Computed values

Formula & Case & Method & Remark & Initial-state O 1s binding-energy shift (relative to its element's mean in the defect-free film) [eV] & Initial-state O 1s binding-energy shift (relative to the same atom without the defect) [eV] \\
\hline
amorphous InGaZnO4 cooled from the melt at 270 K/ps & O atom (bonded to 2 In, 1 Ga and 1 Zn; 3.98 Å from the defect) at an O vacancy (charge +2; the missing O was bonded to 1 In and 2 Ga; nearest metals Ga at 2.1 Å, In at 2.2 Å, Ga at 2.4 Å, Zn at 3.0 Å and Ga at 3.0 Å) & r2SCAN & not checked against measurements; a learned potential made the glass; includes a lasting rearrangement of the glass; without the cell's charged background, about 0.2 eV higher per unit of positive charge; with the core hole its sign may differ & -0.07 & 0.28 \\